Fe2SnSi (P-6m2), at 6 GPa | DFT (PBEsol) | V/N 14.2 Å^3/atom
CsLuTi2O6 (Amm2), at 3 GPa | mBJ | calculated Eg 3.20 eV